F5 K2 Rb2 (Cmce, orthorhombic) | DFT (r2SCAN) | field gradient Vzz (Rb) -7.31 ×10²¹ V/m² | field gradient's asymmetry (Rb) 0.49 | quadrupole coupling size (Rb) 23.6 MHz | highest NQR line (Rb) 12.3 MHz | field gradient Vzz (K) -1.43 ×10²¹ V/m² | field gradient's asymmetry (K) 0.08
CeCoCr2O8 (Cm) | r2SCAN+U | field gradient Vzz (Co) -8.90 ×10²¹ V/m² | field gradient's asymmetry (Co) 0.08 | quadrupole coupling size (Co) 90.3 MHz | highest NQR line (Co) 19.3 MHz
N2 S1 Sb1 Zr4 (P-6m2, hexagonal) | DFT (r2SCAN) | field gradient Vzz (Sb) -12.3 ×10²¹ V/m² | field gradient's asymmetry (Sb) 0.00 | quadrupole coupling size (Sb) 162 MHz | highest NQR line (Sb) 48.5 MHz | field gradient Vzz (N) -0.09 ×10²¹ V/m² | field gradient's asymmetry (N) 0.00
Li2AgBiBr6 (C2) | r2SCAN+rVV10 | field gradient Vzz (Ag) -1.02 ×10²¹ V/m² | field gradient's asymmetry (Ag) 0.63 | field gradient Vzz (Bi) 1.60 ×10²¹ V/m² | field gradient's asymmetry (Bi) 0.80 | quadrupole coupling size (Bi) 16.3 MHz | highest NQR line (Bi) 2.57 MHz
Co2 Ga4 Ni1 (I4/mmm, tetragonal) | DFT (r2SCAN) | field gradient Vzz (Co) 2.49 ×10²¹ V/m² | field gradient's asymmetry (Co) 0.75 | quadrupole coupling size (Co) 25.3 MHz | highest NQR line (Co) 5.09 MHz | field gradient Vzz (Ni) 2.06 ×10²¹ V/m² | field gradient's asymmetry (Ni) 0.00
Cu2 Si3 Y3 (Cmcm, orthorhombic) | DFT (r2SCAN) | field gradient Vzz (Cu) 4.65 ×10²¹ V/m² | field gradient's asymmetry (Cu) 0.26 | quadrupole coupling size (Cu) 24.7 MHz | highest NQR line (Cu) 12.5 MHz
B2 Rh3 (Fdd2, orthorhombic) | DFT (r2SCAN) | field gradient Vzz (B) 0.47 ×10²¹ V/m² | field gradient's asymmetry (B) 0.65 | quadrupole coupling size (B) 0.459 MHz | highest NQR line (B) 0.245 MHz
Ge1 Ta2 Te4 (P2_1/c, monoclinic) | r2SCAN+rVV10 | field gradient Vzz (Ge) -21.3 ×10²¹ V/m² | field gradient's asymmetry (Ge) 0.63 | quadrupole coupling size (Ge) 101 MHz | highest NQR line (Ge) 16.2 MHz
B3 C2 Y2 (Cmmm, orthorhombic) | DFT (r2SCAN) | field gradient Vzz (Y) 7.45 ×10²¹ V/m² | field gradient's asymmetry (Y) 0.33 | field gradient Vzz (C) -0.83 ×10²¹ V/m² | field gradient's asymmetry (C) 0.94
As1 Bi1 La2 O6 (Cmc2_1, orthorhombic) | DFT (r2SCAN) | field gradient Vzz (La) 19.6 ×10²¹ V/m² | field gradient's asymmetry (La) 0.96 | quadrupole coupling size (La) 97.5 MHz | highest NQR line (La) 18.8 MHz | field gradient Vzz (Bi) -25.2 ×10²¹ V/m² | field gradient's asymmetry (Bi) 0.79
Co1 Nb1 Ni1 (Cmcm, orthorhombic) | DFT (r2SCAN) | field gradient Vzz (Nb) 1.01 ×10²¹ V/m² | field gradient's asymmetry (Nb) 0.79 | quadrupole coupling size (Nb) 7.82 MHz | highest NQR line (Nb) 1.23 MHz | field gradient Vzz (Co) -0.94 ×10²¹ V/m² | field gradient's asymmetry (Co) 0.41
C13H11ClO3S (P-1) | r2SCAN+rVV10 | field gradient Vzz (S) 8.30 ×10²¹ V/m² | field gradient's asymmetry (S) 0.13 | quadrupole coupling size (S) 13.9 MHz | highest NQR line (S) 6.98 MHz | field gradient Vzz (Cl) 35.8 ×10²¹ V/m² | field gradient's asymmetry (Cl) 0.13
C8H23AgN2O5 (P-1, triclinic) | r2SCAN+rVV10 | field gradient Vzz (Ag) -21.7 ×10²¹ V/m² | field gradient's asymmetry (Ag) 0.21
In1 Nb1 Ta2 (P4/mmm, tetragonal) | DFT (r2SCAN) | field gradient Vzz (Ta) -24.4 ×10²¹ V/m² | field gradient's asymmetry (Ta) 0.00 | quadrupole coupling size (Ta) 1872 MHz | highest NQR line (Ta) 401 MHz | field gradient Vzz (Nb) -4.30 ×10²¹ V/m² | field gradient's asymmetry (Nb) 0.00
Br4 Cl2 Pt1 Tl2 (C2/m, monoclinic) | r2SCAN+rVV10 | field gradient Vzz (Cl) 26.1 ×10²¹ V/m² | field gradient's asymmetry (Cl) 0.00 | quadrupole coupling size (Cl) 51.6 MHz | highest NQR line (Cl) 25.8 MHz
Cl1 Li4 N1 (R-3m, rhombohedral) | DFT (r2SCAN) | field gradient Vzz (N) 0.21 ×10²¹ V/m² | field gradient's asymmetry (N) 0.00 | quadrupole coupling size (N) 0.103 MHz | highest NQR line (N) 0.077 MHz | field gradient Vzz (Cl) 0.92 ×10²¹ V/m² | field gradient's asymmetry (Cl) 0.00
Tl2MnSnTe4 (I-42m) | r2SCAN+rVV10 | field gradient Vzz (Sn) 0.04 ×10²¹ V/m² | field gradient's asymmetry (Sn) 0.00 | field gradient Vzz (Te) 43.1 ×10²¹ V/m² | field gradient's asymmetry (Te) 0.09
MgFe2Pt9 (P4/mmm) | DFT (r2SCAN) | field gradient Vzz (Mg) 0.16 ×10²¹ V/m² | field gradient's asymmetry (Mg) 0.00 | quadrupole coupling size (Mg) 0.781 MHz | highest NQR line (Mg) 0.234 MHz | field gradient Vzz (Fe) 0.53 ×10²¹ V/m² | field gradient's asymmetry (Fe) 0.00
Hf3 Pt12 Sc1 (P4/mmm, tetragonal) | DFT (r2SCAN) | field gradient Vzz (Sc) 0.27 ×10²¹ V/m² | field gradient's asymmetry (Sc) 0.00 | quadrupole coupling size (Sc) 1.44 MHz | highest NQR line (Sc) 0.308 MHz
Cr1 Rh14 Sc1 (P4/mmm, tetragonal) | DFT (r2SCAN) | field gradient Vzz (Sc) -0.17 ×10²¹ V/m² | field gradient's asymmetry (Sc) 0.00 | quadrupole coupling size (Sc) 0.889 MHz | highest NQR line (Sc) 0.190 MHz
Li3 Np1 Pb2 Se6 (C2/m, monoclinic) | r2SCAN+rVV10 | field gradient Vzz (Pb) 1.87 ×10²¹ V/m² | field gradient's asymmetry (Pb) 0.29
Tl2Cu2CrSe4 (C2/m) | DFT (r2SCAN) | field gradient Vzz (Tl) -3.99 ×10²¹ V/m² | field gradient's asymmetry (Tl) 0.72 | field gradient Vzz (Cu) -2.91 ×10²¹ V/m² | field gradient's asymmetry (Cu) 0.59 | quadrupole coupling size (Cu) 15.5 MHz | highest NQR line (Cu) 8.17 MHz
KGaSi3O8 (P-1) | DFT (r2SCAN) | field gradient Vzz (K) 1.89 ×10²¹ V/m² | field gradient's asymmetry (K) 0.93 | quadrupole coupling size (K) 2.75 MHz | highest NQR line (K) 1.56 MHz | field gradient Vzz (Ga) -2.77 ×10²¹ V/m² | field gradient's asymmetry (Ga) 0.50
Ga1 Ge3 Hf1 Sc1 (Amm2, orthorhombic) | DFT (r2SCAN) | field gradient Vzz (Sc) 0.67 ×10²¹ V/m² | field gradient's asymmetry (Sc) 0.30 | quadrupole coupling size (Sc) 3.55 MHz | highest NQR line (Sc) 0.754 MHz | field gradient Vzz (Hf) -2.83 ×10²¹ V/m² | field gradient's asymmetry (Hf) 0.01